Computed values

When MAB phase Mo2AlB2 (Cmmm) is calculated with SOGGA, the density of electronic states g(E) within roughly 0.4 eV on either side of the Fermi level is 0.425 states/eV per atom.
When platinum on the rhodium site (next to 1 P) in tetragonal Rh$_{2}$Ni$_{2}$AsP (P4mm, no. 99) (on 1 of 8 sublattice sites) is calculated with HSE06, the density of electronic states g(E) within roughly 0.4 eV on either side of the Fermi level is 0.178 states/eV per atom.
We ran optB88-vdW on indium on the bismuth site in a sheet of Pd$_{5}$BiSe$_{2}$ (on 1 of 4 sublattice sites) and found that its density of electronic states g(E) within roughly 0.4 eV on either side of the Fermi level is 0.585 states/eV per atom.
We ran HISS on Zr2Si (I4/mcm) and found that its density of electronic states g(E) within roughly 0.4 eV on either side of the Fermi level is 0.352 states/eV per atom.
We ran GAM on a neutral vacant manganese site in tetragonal YMnRuC$_{2}$ (I$\bar{4}$m2, no. 119) (calculated in a cell of 25 atoms) and found that its density of electronic states g(E) within roughly 0.4 eV on either side of the Fermi level is 0.502 states/eV per atom, its total magnetization of the cell is 0.001 μ_B and its maximum site-projected spin moment is 0.000 μ_B.
When tetragonal LiTiCo$_{4}$Si$_{2}$ (P4/mmm, no. 123) is calculated with r2SCAN, the density of electronic states g(E) within roughly 0.4 eV on either side of the Fermi level is 0.425 states/eV per atom, the spin polarization P close to the Fermi level is 59.26 % and the maximum site-projected spin moment is 0.446 μ_B.
We ran r2SCAN+rVV10 on orthorhombic Zr$_{2}$IrPtSi$_{2}$ (Pmn2$_{1}$, no. 31) and found that its density of electronic states g(E) within roughly 0.4 eV on either side of the Fermi level is 0.456 states/eV per atom.
We ran r2SCAN+rVV10 on a neutral Ca-on-Sn antisite in Ca3Ni4Sn4 (I-43m) (33-atom cell) and found that its density of electronic states g(E) within roughly 0.4 eV on either side of the Fermi level is 0.580 states/eV per atom.